Task: estimate the DFT-r2SCAN result for Hf3C2N (I4/mmm).
Answer: room-temperature resistivity 13 uOhm cm

Task: estimate the DFT-PBEsol result for ScHfCu4 (P4/mmm).
Answer: room-temperature resistivity 27 uOhm cm

Q: What does DFT-PBEsol give for LaNiZnGa (R3m)?
A: The room-temperature resistivity is 77 uOhm cm.

Task: estimate the DFT-PBEsol result for VRe (Pm-3m).
Answer: room-temperature resistivity 9 uOhm cm